| Formula | Space group | Functional | Result |
|---|---|---|---|
| Ga3MoO6 | Cm | the RPA on the spins' coupling (on r2SCAN+U's orbitals) | E_AFM − E_FM (RPA) -155 meV per magnetic atom |
| (H3O)Fe2O(AsF6)4F | Pm | the RPA on the spins' coupling (on r2SCAN+U's orbitals) | E_AFM − E_FM (RPA) -200 meV per magnetic atom |
| FeCN3H6S2 | P-1 | the RPA on the spins' coupling (on r2SCAN+U's orbitals) | E_AFM − E_FM (RPA) -563 meV per magnetic atom |
| Fe12Si2O21(OH)2 | C2 | the RPA on the spins' coupling (on r2SCAN+U's orbitals) | E_AFM − E_FM (RPA) -217 meV per magnetic atom |
| MgMnO2 | I-42d | the RPA on the spins' coupling (on r2SCAN+U's orbitals) | E_AFM − E_FM (RPA) -110 meV per magnetic atom; RPA superexchange coupling across one anion -27.6 meV |
| V2SiO4 | Fd-3m | the RPA on the spins' coupling (on r2SCAN+U's orbitals) | E_AFM − E_FM (RPA) -315 meV per magnetic atom |
| CrMoO3 | R-3 | the RPA on the spins' coupling (on r2SCAN+U's orbitals) | E_AFM − E_FM (RPA) -298 meV per magnetic atom |
| NiFe3O5F | P21 | the RPA on the spins' coupling (on r2SCAN+U's orbitals) | E_AFM − E_FM (RPA) -198 meV per magnetic atom |
| Pb2MnSi2O7Br | P4bm | the RPA on the spins' coupling (on r2SCAN+U's orbitals) | E_AFM − E_FM (RPA) -44 meV per magnetic atom |
| Sr3Co2O5Br2 | Cmce | the RPA on the spins' coupling (on r2SCAN+U's orbitals) | E_AFM − E_FM (RPA) -247 meV per magnetic atom |
| Fr3NiFe2O6 | P-3 | the RPA on the spins' coupling (on r2SCAN+U's orbitals) | E_AFM − E_FM (RPA) -383 meV per magnetic atom |
| Fe6O8(OH)2·H2O | C2 | the RPA on the spins' coupling (on r2SCAN+U's orbitals) | E_AFM − E_FM (RPA) -224 meV per magnetic atom |
| BiTiOsO6 | R3 | the RPA on the spins' coupling (on r2SCAN+U's orbitals) | E_AFM − E_FM (RPA) -94 meV per magnetic atom |
| Fe2O(SO4)2·8H2O | P-1 | the RPA on the spins' coupling (on r2SCAN+U's orbitals) | E_AFM − E_FM (RPA) -196 meV per magnetic atom; RPA superexchange coupling across one anion -195.5 meV |
| ScMoO3 | R-3 | the RPA on the spins' coupling (on r2SCAN+U's orbitals) | E_AFM − E_FM (RPA) -256 meV per magnetic atom |
| BaFe2O3(OH)2·7H2O | P-1 | the RPA on the spins' coupling (on r2SCAN+U's orbitals) | E_AFM − E_FM (RPA) -251 meV per magnetic atom |